Computed values

compound; space group; case; functional; remark; defect formation energy [eV]
tetragonal Ti₆ZnGa; P4/mmm; neutral titanium-site vacancy (next to 2 Ga, 8 Ti and 2 Zn), 32-atom cell, from the pure elements; HSE06; doubtful: it includes the strain energy of another functional's geometry; 2.08
monoclinic ordered Sc₀.₈₇₅Al₀.₁₂₅N; P2/m; neutral nitrogen-site vacancy (site 1 of 4), 32-atom cell, from the pure elements; r²SCAN+rVV10; doubtful: it includes the strain energy of another functional's geometry; 4.34
orthorhombic WInO₄; Cmmm; neutral antisite indium on the tungsten sublattice, 24-atom cell, from the pure elements; r²SCAN+SOC; -; 0.32
monoclinic CsCu₂Cl₂I; P2₁/m; neutral native iodine interstitial, 24-atom cell, from the pure elements; r²SCAN; -; 1.23
NaBiTi2O6; P4mm; neutral Ti vacancy, 40-atom cell, from the pure elements; vdW-DF2; -; 12.54
ScTiCu4GaAl; P4/mmm; neutral Al vacancy, 32-atom cell, from the pure elements; r²SCAN; -; 3.02
tetragonal TaPd₉Ga₂; P4/mmm; neutral palladium-site vacancy (site 4 of 4), 48-atom cell, from the pure elements; BEEF-vdW; doubtful: it includes the strain energy of another functional's geometry; 1.38
monoclinic Zr₂Cu₂Ga₃; P2₁/m; neutral antisite gallium on the zirconium sublattice (9-fold site), 28-atom cell, from the pure elements; GGA-PBEsol; -; 2.84
CaW2B6; Immm; neutral N interstitial, 27-atom cell, from the pure elements; rev-vdW-DF2; doubtful: it includes the strain energy of another functional's geometry; 0.99
Sn5Ge2Si5; P1; neutral Ge-on-Sn antisite (site 2 of 5), 24-atom cell, from the pure elements; AM05; doubtful: it includes the strain energy of another functional's geometry; -0.08
tetragonal TiPd₅Si; P4/mmm; neutral antisite palladium on the titanium sublattice, 28-atom cell, from the pure elements; GGA-PBEsol; -; 2.29
NpAsSe; P4/nmm; neutral As vacancy, 24-atom cell, from the pure elements; SOGGA; doubtful: it includes the strain energy of another functional's geometry; 1.80
Ga3B5N4As4; Cm; neutral As-on-Ga antisite (next to 1 N), 32-atom cell, from the pure elements; PET-MAD-S 1.6 (machine-learned potential); -; 0.43
Au5InGe; P4/mmm; neutral B interstitial, 28-atom cell, from the pure elements; HSE06; doubtful: it includes the strain energy of another functional's geometry; 2.16
trigonal ordered Zr₀.₂₅Ti₀.₇₅Zn₂; P3m1; neutral titanium-site vacancy (next to 4 Ti and 12 Zn), 36-atom cell, from the pure elements; r²SCAN+D3(BJ)-ATM; -; 2.61
monoclinic Tl₃In₂I₅; C2/m; neutral antisite indium on the thallium sublattice (site 2 of 2), 30-atom cell, from the pure elements; r²SCAN; -; 0.50
hexagonal ordered W₀.₇₅Mo₀.₂₅C; P6̄m2; neutral molybdenum-site vacancy, 32-atom cell, from the pure elements; HSE06; doubtful: it includes the strain energy of another functional's geometry; 6.99
tetragonal Cd₂HgS₂Se; I4̄m2; neutral antisite selenium on the sulfur sublattice, 30-atom cell, from the pure elements; SCAN+rVV10; doubtful: it includes the strain energy of another functional's geometry; 0.11
hexagonal Ti₄AuGaC₂; P6̄m2; neutral titanium-site vacancy (site 2 of 2), 32-atom cell, from the pure elements; r²SCAN; -; 4.45
hexagonal Zr₅AgSn₃; P6₃/mcm; neutral silver-site vacancy, 36-atom cell, from the pure elements; HSE06; doubtful: it includes the strain energy of another functional's geometry; 0.28
orthorhombic Ca₅Ir₂Bi; Fmmm; neutral antisite iridium on the calcium sublattice (14-fold site), 32-atom cell, from the pure elements; GGA-PBEsol; -; 1.40
MoCu3Se4; P-43m; neutral Cu-on-Se antisite, 32-atom cell, from the pure elements; r²SCAN+D3(BJ); -; 3.03
cubic Cu₂In; Fd3̄m; neutral copper-site vacancy, 24-atom cell, In-rich; GGA-PBEsol; doubtful; 1.14
monoclinic CdZn₃STe₃; Pm; neutral tellurium-site vacancy (site 6 of 6), 32-atom cell, from the pure elements; r²SCAN+D3(BJ); -; 3.59
tetragonal Sc₂AgGa₂; P4/mbm; neutral scandium-site vacancy, 30-atom cell, from the pure elements; PET-OMAD-S (machine-learned potential); -; 2.96
monoclinic TaNbMoP₃; Cm; neutral phosphorus-site vacancy (next to 3 Mo, 2 Nb and 1 Ta), 36-atom cell, from the pure elements; r²SCAN+SOC; doubtful: it includes the strain energy of another functional's geometry; 3.83
In6ReO12; R-3; neutral O interstitial, 38-atom cell, from the pure elements; SevenNet-0 (machine-learned potential); -; 0.33
monoclinic ordered Ba₂.₅Sr₂.₅Mg; C2/m; neutral magnesium-site vacancy, 36-atom cell, from the pure elements; mBEEF; doubtful: it includes the strain energy of another functional's geometry; 0.53
Mg3Ir2ZnSi2; P3m1; neutral Mg-on-Ir antisite (site 2 of 2), 32-atom cell, from the pure elements; GGA-PBEsol; -; 3.49
monoclinic ordered Sr₄.₅Ca₀.₅Si₃; C2/m; neutral strontium-site vacancy (site 1 of 3), 32-atom cell, from the pure elements; r²SCAN; doubtful: it includes the strain energy of another functional's geometry; 1.42
monoclinic Ga₃Al₅P₆As₂; Pm; neutral antisite arsenic on the phosphorus sublattice (site 1 of 6), 32-atom cell, from the pure elements; mBEEF; doubtful: it includes the strain energy of another functional's geometry; 0.21
tetragonal MgAu₆; P4/mmm; neutral magnesium-site vacancy, 28-atom cell, Mg-rich; MS1; doubtful: it includes the strain energy of another functional's geometry; 2.32